the gas-phase dissociation SnCl(OH) → SnCl + OH was studied in CCSD(T)//ωB97X-D3(BJ) (remark: not checked against measurements), where its bond dissociation energy at 0 K equals 4.04 eV.
Within PBE0-D3(BJ)//ωB97X-D3(BJ), the gas-phase dissociation CoCl2(NHMe2) → CoCl2 + HNMe2 (remark: not checked against measurements) is found to have a bond dissociation energy at 0 K of 1.33 eV.
the gas-phase dissociation SiF(OH)3 → SiF(OH)2 + OH was studied in B2GP-PLYP-D3(BJ)//ωB97X-D3(BJ) (remark: not checked against measurements), where its bond dissociation energy at 0 K equals 5.83 eV.
the gas-phase dissociation La(iPrCp)2 → La(iPrCp) + iPrCp was studied in ωB97M-V//ωB97X-D3(BJ) (remark: not checked against measurements; a ground state's spin is unsure; spin-contaminated), where its bond dissociation energy at 0 K equals 4.28 eV.
the MnBr(CO) + CO dissociation channel of the isolated MnBr(CO)$_{2}$ molecule was studied in PBE0-D3(BJ)//ωB97X-D3(BJ) (remark: not checked against measurements), where its bond dissociation energy at 0 K equals 0.75 eV.
Within PBE0-D3(BJ)//ωB97X-D3(BJ), the gas-phase dissociation GaCl(NMe2) → Ga(NMe2) + Cl (remark: not checked against measurements) is found to have a bond dissociation energy at 0 K of 2.54 eV.
WF$_{3}$ → WF$_{2}$ + F (gas phase) was studied in PBE0-D3(BJ)//ωB97X-D3(BJ) (remark: not checked against measurements; a ground state's spin is unsure), where its bond dissociation energy at 0 K equals 5.42 eV.
NbO(OH)₃ → Nb(OH)₃ + O (gas phase) was studied in r2SCAN-D4//ωB97X-D3(BJ) (remark: not checked against measurements; a ground state's spin is unsure), where its bond dissociation energy at 0 K equals 8.26 eV.
Within PBE0-D3(BJ)//ωB97X-D3(BJ), the gas-phase dissociation AsH2(tBu) → AsH2 + tBu (remark: not checked against measurements) is found to have a bond dissociation energy at 0 K of 2.28 eV.
Within r2SCAN-D4//ωB97X-D3(BJ), the gas-phase dissociation SiMe → Si + CH3 (remark: not checked against measurements) is found to have a bond dissociation energy at 0 K of 2.82 eV.
Within PBE0-D3(BJ)//ωB97X-D3(BJ), the PdO + OH dissociation channel of the isolated PdO(OH) molecule (remark: not checked against measurements) is found to have a bond dissociation energy at 0 K of 2.74 eV.
Within B2GP-PLYP-D3(BJ)//ωB97X-D3(BJ), HfOCl → HfO + Cl (gas phase) (remark: not checked against measurements) is found to have a bond dissociation energy at 0 K of 4.26 eV.